First-principles data

## a-Al₂O₃ with a surface OH coverage of 7.2 per nm², reaction OH* + OctPO3H2 → C8H18O3P* + H2O (OctPO3H2 = octylphosphonic acid), 2.22 nm² supercell, gas pressure 10 Pa
transition-state theory on optB88-vdW//r²SCAN+rVV10 results
remark: r2SCAN+rVV10 missed its lab check on sticking probabilities; includes a surface proton's move; no saddle was found; one patch of a glass that a learned potential made; other bonds change too; the path is probably at a poor site; the slab has a lower form; with estimated vibrations
log10 of the net rate per site in s⁻¹, ignoring competing reactions (150 °C): -3.0
log10 of the net rate per site in s⁻¹, ignoring competing reactions (250 °C): 0.7
log10 of the net rate per site in s⁻¹, ignoring competing reactions (350 °C): 2.9
log10 of the net rate per site in s⁻¹, ignoring competing reactions (450 °C): 4.0

## Mo(110) (clean surface), reaction Mo(cht)(CO)3 → Mo(cht)(CO)3* (between the inhibitors; Mo(cht)(CO)3 = tricarbonyl(cycloheptatriene)molybdenum) at a full inhibitor layer of (dimethylamino)trimethylsilane (bound by SiMe3(NMe2) → SiC5H14N* + ½ H2; 2.0 per nm²), 1.54 nm² supercell, gas pressure 10 Pa
transition-state theory on r²SCAN+rVV10 results
remark: not checked against measurements; from a constrained structure, not a true saddle; the inhibitors move aside, over an unknown barrier; the top may be a constrained point on the way into the layer; with estimated vibrations
log10 of the net rate per site in s⁻¹, ignoring competing reactions (150 °C): 0.0
log10 of the net rate per site in s⁻¹, ignoring competing reactions (250 °C): -0.8
log10 of the net rate per site in s⁻¹, ignoring competing reactions (350 °C): -1.3

## TiN(100) (clean surface), reaction [CH3O]* + Ru(EtCp)2 → EtCp* + [CH3O]Ru(EtCp)* (Ru(EtCp)2 = bis(ethylcyclopentadienyl)ruthenium) at a full inhibitor layer of trimethoxy(phenyl)silane (bound by SiPh(OMe)3 → SiC8H11O2* + CH3O*; 1.1 per nm²), less one molecule per cell,, 1.78 nm² supercell, gas pressure 10 Pa
transition-state theory on r²SCAN+rVV10 results
remark: not checked against measurements; an unconfirmed saddle; its electronic state is in doubt; the product can fall back, so it assumes a further step that takes 1 s; the separated products may be too high; with estimated vibrations
log10 of the net rate per site in s⁻¹, ignoring competing reactions (150 °C): -19.6
log10 of the net rate per site in s⁻¹, ignoring competing reactions (250 °C): -18.5
log10 of the net rate per site in s⁻¹, ignoring competing reactions (350 °C): -17.8

## Ru(0001) (clean surface), reaction RuO4 → RuO3* + O* at a full inhibitor layer of 1,2,4-triazole (bound by triazole → C2H3N3*; 3.8 per nm²), 1.57 nm² supercell, gas pressure 10 Pa
transition-state theory on r²SCAN+rVV10 results
remark: not checked against measurements; no saddle was found; the product can fall back, so it assumes a further step that takes 1 s; the products lie above the transition state; with estimated vibrations
log10 of the net rate per site in s⁻¹, ignoring competing reactions (150 °C): -3.5
log10 of the net rate per site in s⁻¹, ignoring competing reactions (250 °C): -2.9
log10 of the net rate per site in s⁻¹, ignoring competing reactions (350 °C): -2.4

## a-SiO₂ with a surface OH coverage of 4.1 per nm², reaction [C2H3O2]* + MoO2Cl2 → Cl* + [C2H3O2]MoO2Cl at a full inhibitor layer of acetic acid (bound by AcOH + OH* → C2H3O2* + H2O; 3.4 per nm²), less one molecule per cell,, 1.45 nm² supercell, gas pressure 10 Pa
transition-state theory on optB88-vdW//r²SCAN+rVV10 results
remark: not checked against measurements; one patch of a glass that a learned potential made; the slab has a lower form; with estimated vibrations
log10 of the net rate per site in s⁻¹, ignoring competing reactions (250 °C): -6.5
log10 of the net rate per site in s⁻¹, ignoring competing reactions (400 °C): -5.1
log10 of the net rate per site in s⁻¹, ignoring competing reactions (550 °C): -4.3

## a-Si₃N₄ slab terminated by NH₂ (4.3 nm⁻²) and NH (4.3 nm⁻²), reaction N-H* + Ru(tmm)(CO)3 → N-Ru(CO)3(tmm·H)* (Ru(tmm)(CO)3 = tricarbonyl(trimethylenemethane)ruthenium) at a full inhibitor layer of butylamine (bound by BuNH2 → C4H11N*; 1.7 per nm²), 1.16 nm² supercell, gas pressure 10 Pa
transition-state theory on rev-vdW-DF2//r²SCAN+rVV10 results
remark: not checked against measurements; a higher saddle may lie on the way; an unconfirmed saddle; its edge-sharing tetrahedra may be unusually reactive; one patch of a glass that a learned potential made; other bonds change too; the product can fall back, so it assumes a further step that takes 1 s; the slab has a lower form; with estimated vibrations
log10 of the net rate per site in s⁻¹, ignoring competing reactions (150 °C): -9.3
log10 of the net rate per site in s⁻¹, ignoring competing reactions (250 °C): -7.9
log10 of the net rate per site in s⁻¹, ignoring competing reactions (350 °C): -8.2

## a-HfO₂ with a surface OH coverage of 6.7 per nm², reaction HfCl4 → HfCl3* + Cl* at a full inhibitor layer of 2,2,6,6-tetramethyl-3,5-heptanedione (enol) (bound by Hthd + OH* → C11H19O2* + H2O; 1.7 per nm²), 1.19 nm² supercell, gas pressure 10 Pa
transition-state theory on ωB97M-V//r²SCAN+rVV10 results
remark: not checked against measurements; from a constrained structure, not a true saddle; in the adsorbed product the ligand only bridges to the surface; one patch of a glass that a learned potential made; the product can fall back, so it assumes a further step that takes 1 s; the top may be a constrained point on the way into the layer; with estimated vibrations
log10 of the net rate per site in s⁻¹, ignoring competing reactions (150 °C): -8.5
log10 of the net rate per site in s⁻¹, ignoring competing reactions (250 °C): -7.1
log10 of the net rate per site in s⁻¹, ignoring competing reactions (350 °C): -7.4

## Cu(111) (clean surface), reaction Hf(OiPr)4 → C12H27HfO4* + H* (by C-H scission; Hf(OiPr)4 = tetraisopropoxohafnium), 1.48 nm² supercell, gas pressure 10 Pa
transition-state theory on r²SCAN+rVV10 results
remark: this method missed its lab check on sticking probabilities; assumes that the H is carried off; with estimated vibrations
log10 of the net rate per site in s⁻¹, ignoring competing reactions (150 °C): 1.1
log10 of the net rate per site in s⁻¹, ignoring competing reactions (250 °C): 3.1
log10 of the net rate per site in s⁻¹, ignoring competing reactions (350 °C): 3.8
log10 of the net rate per site in s⁻¹, ignoring competing reactions (450 °C): 3.3